Within harmonic transition-state theory on rev-vdW-DF2, the reaction Al(C2H5)2(dmap)* → Al(C2H5)(dmap)* + C2H5* on Al-terminated NiAl(100) (dmap: 1-dimethylamino-2-propoxide) (remark: this method missed its lab check on barriers; no saddle was found on the path) is found to have a log10 k$_{f}$(200 °C) in s⁻¹ of 13.0, a log10 k$_{f}$(300 °C) in s⁻¹ of 13.1, a log10 k$_{f}$(400 °C) in s⁻¹ of 13.1, a base-10 logarithm of the per-site reverse rate constant in s⁻¹ at 300 °C and unit coverages of 5.7 and a log10 of the reaction probability per incident gas molecule at 300 °C of 0.0.
Within r2SCAN+rVV10, Fe_2 on ML 1T-HfS$_{2}$ (lowest form found, unreacted with the surface) (remark: this method missed its lab check; rests on an intact structure that is metastable against reacting with the surface) is found to have a −E$_{form}$ per atom of the adsorbed cluster, relative to isolated adatoms (positive = stable) of -0.53 eV, an energy required to detach a single atom from the cluster onto the bare surface as an isolated adatom of -1.06 eV, an energy per atom above the bulk-metal reference of 1.80 eV and an E$_{bind}$ per atom, free-atom reference (positive = stable) of 3.08 eV.
Within binary-encounter-Bethe (BEB) theory on G0W0 levels//ωB97X-D3(BJ), gaseous In(OH2) (name: aquaindium) (remark: this method missed its lab check) is found to have a σ$_{max}$ (total electron-impact ionization) of 8.53 Å².
the aqueous conversion of [TeO(C3H2O4)(OH)4]²⁻ (octahedral, singlet, ligand bound by 1 carboxyl O) to [TeO2(C3H2O4)(OH)2]²⁻ (octahedral, singlet, ligand bound by 2 carboxyl O) (balanced by liquid water; ligand, in any protonation state: malonate) was studied in ωB97M-V/SMD//B3LYP-D4 with no outer waters (remark: not checked against measurements), where its standard ΔG at 25 °C equals 17.7 kJ/mol.
Within optB88-vdW//rev-vdW-DF2, the decomposition of CoH(PF$_{3}$)$_{4}$* to CoH(PF$_{3}$)$_{3}$* + PF$_{3}$* on PF$_{3}$-covered Co/Si-terminated CoSi(100) at 2.6 PF$_{3}$/nm² (1.56 nm² cell) (remark: the same calculation in rev-vdW-DF2 missed its lab check on clean surfaces' barriers; an earlier saddle may be higher; the clean surface's value is doubtful) is found to have a ΔE$_{a}$,app (covered − clean), with gas-phase reference states of -0.60 eV.
Within HSE06-D3//r2SCAN+rVV10, SiMe3Cl adsorbed on hydroxylated monoclinic ZrO2(-111), with 2.3 terminal OH, 2.3 bridging OH and 2.3 H2O per nm² (coverage 0.75 per nm², reacted: split into SiC3H9 (on O) and Cl (on Zr), 1 Si-Cl bond opened) (remark: not checked against measurements; other products may be lower) is found to have a reactive adsorption energy relative to the gas-phase molecule (negative = exothermic) of -1.70 eV.
Si on La's site next to interstitial H in hexagonal La2O3 in P-3m1 (charge -2) was studied in r²SCAN, where its Bader effective charge of an individual La atom at a distance of 5.1 Å from the defect center equals 2.08 e, its Bader effective charge of an individual O atom at a distance of 5.5 Å from the defect center equals -1.41 e and its Bader effective charge of an individual La atom at a distance of 7.3 Å from the defect center equals 2.08 e.
Within RPBE, diffusion of the Si self-interstitial along the Σ3 (112)[1-10] symmetric tilt grain boundary in fluorite CoSi2 (remark: not checked against measurements; the defect's lowest form includes an antisite, and might come apart) is found to have a migration barrier in the easiest direction minus the bulk's, plus the segregation energy of -2.16 eV.